DFT results

| compound | case | method | remark | ⁷¹Ga C_Q [MHz] |
|---|---|---|---|---|
| amorphous-phase Ga2O3 | Ga atom (bonded to 4 O; 3.52 Å from the defect) at interstitial H (charge -1; as a hydroxyl; nearest metals Ga at 2.6 Å, Ga at 2.6 Å, Ga at 2.8 Å, Ga at 2.9 Å and Ga at 3.1 Å) | LAK on r2SCAN geometries | such values missed their lab check; a learned potential made the glass; metals trap two of the electrons, and in HSE06 such forms are almost never as stable as charge +1; includes a lasting rearrangement of the glass | -8.5 |